We ran DFT (r2SCAN) on platinum pernitride (PtN2) in Pa-3, No. 205 and found that its density is 13.23 g/cm³, its energy above competing phases is 359 meV/atom and its cohesive energy is 4.74 eV/atom.
When Sc4MgP4S in I4/mmm, No. 139 is calculated with r2SCAN, with independent particles, the film's extinction coefficient k at 365 nm is 1.76 and the film's refractive index n at 365 nm is 2.98.
When Ge2Si2BrCl in P-3m1, No. 164 (temperature: 300, bands: hse06, carriers: electrons, doping: 19) is calculated with strained cells' stresses (r2SCAN+rVV10), the longitudinal modulus, as AMSET was given it is 62 GPa.
When Sr4CdSi7 in P-6m2, No. 187 is calculated with DFT (r2SCAN), the volume is 24 Å³/atom.
When aluminum antimonate (AlSbO4) in Cmmm, No. 65 (temperature: 300) is calculated with Boltzmann equation in r2SCAN, the mean lattice thermal conductivity at 300 K by the Boltzmann equation in r2SCAN is 43.92 W/(m K), the lattice thermal conductivity in its worst direction at 300 K by the Boltzmann equation in r2SCAN is 27.70 W/(m K), the ratio of the best direction's lattice thermal conductivity to the worst's at 300 K by the Boltzmann equation in r2SCAN is 2.11, the mean width of the phonons, as a share of their frequency, at 300 K by the Boltzmann equation in r2SCAN is 0.76 % and the share of the lattice thermal conductivity that is tunnelling between modes at 300 K by the Boltzmann equation in r2SCAN is 0.62 %.
We ran DFT (r2SCAN) on cubic diamond (carbon) and found that its density is 3.54 g/cm³ and its cohesive energy is 7.50 eV/atom. In experiments on it, the density is 3.51 g/cm³ (diamond, type IIa) and the cohesive energy is 715 kJ/mol (diamond, enthalpy of sublimation).
We ran hybrid DFT (HSE06) on calcite-type aluminum orthoborate in R-3c, No. 167 (temperature: 300) and found that its lattice thermal conductivity along c at 300 K by the Boltzmann equation in HSE06 is 40.58 W/(m K).
When wurtzite GeSi in P63mc is calculated with hybrid DFT (HSE06), the calculated least direct gap is 1.10 eV.
We ran r2SCAN, for the best-conducting or the mean polarisation on Tb2Rh5P2 in P4/mmm, No. 123 (remark: above a zero of ε1 at 0.52 eV that is too damped to count) and found that its energy of the lowest plasmon for the best-conducting or the mean polarisation is 15.44 eV.
We ran r2SCAN+U on Sr3NiO4 in Pmmm and found that its shear modulus is 68 GPa and its Young's modulus is 168 GPa.
We ran r2SCAN+rVV10 on KLaCd2Te2S2 in R-3m, No. 166 and found that its calculated band gap is 2.1 eV.
We ran DFT (r2SCAN) on Tb2MgNi6Al7Si2 in Cmmm, No. 65 and found that its phonon-limited resistivity at 300 K along the best direction in r2SCAN is 7.78 μΩ cm, its ratio of the highest to the lowest resistivity by direction in r2SCAN is 2.65, its phonon-limited resistivity at 77 K by Ziman's formula in r2SCAN is 1.53 μΩ cm, its rise of the phonon-limited resistivity with temperature at 300 K in r2SCAN is 0.387 % per K, its Drude lifetime of the electrons at 300 K in r2SCAN is 19.8 fs and its plasma energy in r2SCAN is 4.35 eV.
When CaLaSiI3 in P3m1, No. 156 is calculated with DFT (r2SCAN), the net moment is 0.0 μB/atom.
When AgO in P42/mmc (spin-orbit: if heavy) is calculated with linear response in r2SCAN, the electron-phonon coupling λ is 1.01.
When ZnGa2GeN4 in I-4 (temperature: 300) is calculated with Boltzmann equation in PET-MAD, on a structure that the potential relaxed and DFT didn't, the mean lattice thermal conductivity at 300 K by the Boltzmann equation in a learned potential is 85.44 W/(m K), the lattice thermal conductivity in its best direction at 300 K by the Boltzmann equation in a learned potential is 86.51 W/(m K), the lattice thermal conductivity in its worst direction at 300 K by the Boltzmann equation in a learned potential is 83.29 W/(m K), the ratio of the best direction's lattice thermal conductivity to the worst's at 300 K by the Boltzmann equation in a learned potential is 1.04, the mean lattice thermal conductivity with one isotope of each element at 300 K by the Boltzmann equation in a learned potential is 96.45 W/(m K) and the mean width of the phonons, as a share of their frequency, at 300 K by the Boltzmann equation in a learned potential is 0.33 %.
We ran DFT (r2SCAN) on ZrV2O7 in R-3 and found that its calculated least direct gap is 2.98 eV. In the lab, ZrV2O7 (Pa-3) shows an optical gap of 2.05 eV (ceramic, 298 K, UV-vis absorption).